A free-standing [2-1-10] NW (diameter 0.43 nm) of hexagonal WC (P-6m2) (4 atoms/cell, cell formula W₂C₂) was studied in r2SCAN (remark: not checked against measurements; partly reconstructed from the ideal cut), where its excess energy with respect to bulk at 0 K equals 2.513 eV atom⁻¹ and its excess energy per unit nominal surface area at 0 K equals 4.11 J/m².
Within r2SCAN+rVV10, a gain peak (mostly the antisymmetric deformation of CH3 bonded to N) in the infrared difference spectrum (after less before, reacting groups only, field normal to the surface, 20 cm-1 line width) of the step SiMe3(NMe2) → SiMe3* + NMe2* on bare buckled-dimer Si(100)-p(2×2) surface (1.2 nm² supercell) (remark: the product may have lower forms) is found to have an ω_harm of 1505 1/cm.
A Zn atom (bonded to 4 O; 3.59 Å from the defect) at an O vacancy holding one H (charge -1; as H on metal; the missing O was bonded to 2 In and 1 Zn; nearest metals In at 2.1 Å, In at 2.1 Å, Zn at 2.2 Å, Zn at 2.7 Å and Zn at 3.6 Å) in amorphous InGaZnO4 of low density (4.75 g/cm³) was studied in r2SCAN (remark: not checked against measurements; a learned potential made the glass; metals trap two of the electrons, and in HSE06 such forms are almost never as stable as charge +1; without the cell's charged background, about 0.2 eV higher per unit of positive charge; with the core hole its sign may differ), where its initial-state Zn 1s core-level shift (CLS) from the mean Zn binding energy in the defect-free film equals -0.17 eV and its defect-induced initial-state shift in the Zn 1s binding energy of the same atom equals -0.25 eV.
Within LDA, polar orthorhombic (Pca21) Hf0.5Zr0.5O2 with uncompensated vacancies on 3.12% of the O sites (stress-free, one quasi-random Hf16Zr16O62 cell, single domain, axis 1 the long one and 3 along the polarization as counted from fluorite) (remark: not checked against measurements) is found to have an e33 of -1.97 C/m², an e31 of -1.10 C/m², an e32 of -1.48 C/m², an e15 of -0.15 C/m² and an e24 of 0.73 C/m².